Calculated properties

r²SCAN molecular dynamics gives one impact of a neutral 15 eV Ar atom on p(2×2) buckled-dimer model of the bare Si₀.₅Ge₀.₅(100) surface (projectile launched perpendicular to the surface, aimed to miss top-layer germanium by 0.80 Å and germanium 1.5 Å deep by 1.81 Å, 0 K substrate, depths taken from the highest host atom, negative above it) (remark: one trajectory, not a mean) a ΔE_pot at 246.9 fs of 6.35 eV and a ΔE_pot at 540.9 fs of 5.17 eV.
r²SCAN gives C on S's site next to C on S's site in 2H-MoS2 in P63/mmc (2H polytype, at the measured lattice, charge 0, D3h symmetry, atom: the other of the defect's two C, with 1 C and 3 Mo as neighbours) a maximum eigenvalue of the atom's 3×3 on-site Hessian block (all other atoms frozen) of 18.5 eV/Å², a self-force constant along the middle principal axis with the rest of the lattice frozen of 18.3 eV/Å² and an on-site force constant along the softest direction (all other atoms fixed) of 15.9 eV/Å².
DFT-LDA predicts that anatase TiO₂ with 4 Ti replaced by V and 1 Ti vacancy per 12 f.u. (lowest-energy configuration in the search, zero-stress geometry, symmetry P1, a ≤ b along the parent anatase axes, single-domain crystal at constant strain, 0 K) (remark: the same calculation in r2SCAN+rVV10 missed its lab check; the cell is polar, so this may be a frozen ferroelectric's response) has an average static permittivity ⟨εs⟩ of 42.6, an a-axis static dielectric constant of 59.6, a static relative permittivity along the b axis of 42.7 and a static dielectric constant along c of 25.4.
r²SCAN+rVV10 gives antipolar o-HfO₂ (Pbca) with 6.25% In cation substitution compensated by 1.56% vacancies on the O sublattice (film constrained in plane to the (111) net of the polar phase, biaxially strained by -2%, own lowest-energy orientation, alloy modeled by one Hf₃₀In₂O₆₃ SQS) (remark: not checked against measurements) a smallest of the three pseudocubic lattice parameters of 4.970 Å, an intermediate pseudocubic lattice constant of 5.012 Å and a long-axis lattice parameter of the pseudocubic cell of 5.189 Å.
LC-ωPBE-D3(BJ)/SMD//B3LYP-D4 predicts that the splitting of the silicon–chlorine bond of Si(SiH₃)₃–Cl (a cluster mimicking silicon etched with a halogen) by OH⁻ in water (associative attack at 1 molar etchant, with 4 more water molecules included explicitly) (remark: this method missed its lab check; in ωB97M-V/SMD it lies below a neighboring minimum, so is no barrier from that side) has a ΔG(TS2, Si–Cl cleavage + 2 H transfers) vs. separated reactants at 25 °C of 12.0 kJ mol⁻¹.
HSE06 + transition-state theory with a kT/h prefactor predicts that a Si dangling bond (backed by three O) near the interface of SiO2 on Si(001) (model 2) (2.6 Å into the amorphous SiO2 from interface 1, total charge 0, reaction: Si-H + H2S → Si-SH + H2) (remark: one path at one site in one model; more than one step, with one saddle converged; not checked against measurements) has a decadic logarithm of the forward rate constant in 1/s, corrected for zero-point energy, at 125 °C of -17.5, a decadic logarithm of the forward rate constant in 1/s, corrected for zero-point energy, at 400 °C of -4.9, a log10 kr (s⁻¹, ZPE-corrected, T = 125 °C) of -16.2 and a log10 kr (s⁻¹, ZPE-corrected, T = 400 °C) of -4.1.
r²SCAN+rVV10 predicts that Cd-doped wurtzite ZnO with Cd on 25% of cation sites ((0001) thin film, in-plane biaxial strain 0%, one Zn₃₆Cd₁₂O₄₈ quasirandom supercell, homogeneous ferroelectric switching along the path through the planar h-BN-like configuration) (remark: not checked against measurements) has an energy barrier for polarization reversal of 217.3 meV per formula unit, an energy offset of the reversed-polarization state from the starting state, without dopant migration of 0.9 meV per formula unit and a half of the polarisation reversal 2P_s along the c-axis of 79.1 μC/cm².
r²SCAN gives a complex of substitutional boron on the silicon site and substitutional titanium on the silicon site in beta-N₄Si₃ (ground-state structure at each charge state q) (remark: not checked against measurements) a lowest eigenvalue of the elastic dipole tensor in charge state -1, with the Fermi level at the VBM (positive for lattice expansion) of -4.9 eV, an elastic dipole tensor, middle principal component, q = -1, EF at VBM, positive if the defect expands the lattice of 1.7 eV and a largest principal value of the elastic dipole tensor in charge state -1 with the Fermi level at the VBM (positive for lattice expansion) of 3.1 eV.